Formula & Symmetry & System & Theory & Remark & Result & experimental value \\
\hline
Ag3Cd2AsO6 & C2/m, no. 12 & - & DFT (r2SCAN) & - & θ_D from elastic constants 280.2 K & - \\
Ni3Al & I4/mmm, no. 139 & - & OFR2 & - & density of states N(E) averaged over approximately E_F ± 0.2 eV 1.305 states/eV per atom; mean carrier speed at the Fermi energy 1.800 10⁵ m/s & - \\
RaCr2Bi2 & I4/mmm & -1% biaxial strain in the (110) plane & DFT (PBEsol) & - & strain perpendicular to the (110) plane 1.055 % & - \\
C2H6Cl5TaTe & Cmc21, no. 36 & at p = 2 GPa & r²SCAN+D3(BJ) & - & longest center-to-vertex distance in the H coordination polyhedron 1.086 Å; relative change in volume ΔV/V_0 -11.19 % & - \\
Mn3Sn & P63/mmc, no. 194 & - & DFT (PBEsol) & - & mass per unit volume 8.883 g cm⁻³; mean nearest-neighbour distance 2.494 Å; lattice parameter along the a axis 5.368 Å; length of lattice vector c 4.248 Å; average Sn-site bond length (12 nearest neighbors) 2.703 Å & - \\
Nb3Mn2Pd & P4/mmm, no. 123 & - & MACE-MPA-0 (machine-learned potential) & - & lowest optical-branch frequency at the BZ center (negative for an imaginary mode) 49.44 cm-1 & - \\
MoIr8 & I4/mmm & - & MS0 & - & density of states N(E) averaged over approximately E_F ± 0.2 eV 0.762 states/eV per atom & - \\
Y4Hf3Si3O18 & Cm, no. 8 & - & MACE-MPA-0 (machine-learned potential) & - & lowest optical-branch frequency at the BZ center (negative for an imaginary mode) -167.1 cm-1 & - \\
AlVCl4I2 & C2/m & - & r²SCAN+rVV10 & - & mean atomic volume 29 A^3/atom & - \\
LiBi & Pm-3m, no. 221 & - & SevenNet-l3i5 (machine-learned potential) & - & E_form -0.4 eV per atom & - \\
TiGa7 & Fm-3m, no. 225 & - & r²SCAN+D3(BJ)-ATM & - & E_form -0.1 eV per atom & - \\
Pb3HfTiMnO9 & P3m1 & - & DD-r²SCANH & - & maximum site-projected spin moment 2.853 Bohr magnetons & - \\
KSbBr4 & C2/m & - & SevenNet-0+D3(BJ) (machine-learned potential) & without LO-TO splitting & highest optical phonon frequency at Γ 150 cm-1 & - \\
L12 TiPd3 & - & -3.6% uniaxial deformation along [111] & DFT (r2SCAN) & - & density of states N(E) averaged over approximately E_F ± 0.2 eV 0.496 states/eV per atom; mean carrier speed at the Fermi energy 2.352 10⁵ m/s; strain-induced change in total energy 19.28 meV per atom; applied uniaxial stress (σ > 0 for tension) -11.55 GPa & - \\
Zr3Au2In & P4/mmm, no. 123 & +1% uniaxial deformation along [001] & DFT-LDA & - & density of states N(E) averaged over approximately E_F ± 0.2 eV 0.825 states/eV per atom; applied uniaxial stress (σ > 0 for tension) 0.638 GPa & - \\
InTe2 & C2/m, no. 12 & - & DFT (PBEsol) & - & mean atomic volume 30 A^3/atom & - \\
Sb6AlN3As4 & R3m, no. 160 & - & DFT (r2SCAN) & - & density of states N(E) averaged over approximately E_F ± 0.4 eV 0.214 states/eV per atom & - \\
R-Nb2O5 & - & -2% equibiaxial strain in (010) & hybrid DFT (HSE06) & - & electron band mass 0.57 m₀ & Nb2O5 (α): electron mass 4 m_e (oxygen-deficient, n-type, Seebeck effect) \\
Pb3Cl2Br4 & P-3m1, no. 164 & - & r²SCAN+rVV10 & - & mass per unit volume 5.646 g cm⁻³; mean nearest-neighbour distance 2.997 Å; lattice parameter along the a axis 4.544 Å; length of lattice vector c 16.65 Å; average Pb-site bond length (6 nearest neighbors) 3.013 Å & - \\
HfTi2VO8 & C222, no. 21 & +1.6% equibiaxial strain in (100) & SCAN & - & magnetic moment 0.1 μB per atom & - \\
Fe2Ag3Ge & P63/mmc, no. 194 & - & rev-vdW-DF2 & doubtful: it includes the strain energy of another functional's geometry & E_form 0.6 eV per atom & - \\
SrAuTeF & P4/nmm, no. 129 & - & DFT (r2SCAN) & - & electron band mass 0.23 m₀ & - \\
Zr2AgNi3In2 & P-4m2, no. 115 & uniaxial ε_[001] = +3%, ε_⊥ = 0 & r²SCAN+SOC & - & density of states N(E) averaged over approximately E_F ± 0.2 eV 0.650 states/eV per atom & - \\
KBaHgSb & F-43m, no. 216 & - & DFT (PBEsol) & - & mean atomic volume 34 A^3/atom & - \\
Na4ZnAs2 & R-3m, no. 166 & - & PET-MAD-S 1.6+D3(BJ) (machine-learned potential) & without LO-TO splitting & highest optical phonon frequency at Γ 346 cm-1 & - \\
Cu3AsSe3 & R3c & - & DFT (PBEsol) & - & E_form -0.1 eV per atom & Cu3AsSe3 (phase not stated): formation enthalpy -151.5 kJ/mol (298 K, EMF) \\
ordered Cs0.5Rb0.5H & P4/mmm, no. 123 & - & DFT (r2SCAN) & - & calculated lowest direct bandgap 3.356 eV & - \\
rutile IrO2 & - & shear strain of +3.38% between the [100] and [001] directions & PBEsol+SOC & - & density of states N(E) averaged over approximately E_F ± 0.2 eV 0.464 states/eV per atom & - \\
MnNiSn4 & P4/mmm & - & SCAN & not the ground state & magnetic moment 0.6 μB per atom & - \\
La6GePb2 & Amm2 & - & DFT (r2SCAN) & - & density of states N(E) averaged over approximately E_F ± 0.2 eV 0.800 states/eV per atom & - \\
EuPt4Ag & F-43m, no. 216 & - & PBEsol+U & not the ground state & magnetic moment 1.2 μB per atom & - \\
Hf4InSn & Cmmm, no. 65 & - & hybrid DFT (HSE06) & doubtful: it includes the strain energy of another functional's geometry & E_form -0.3 eV per atom & - \\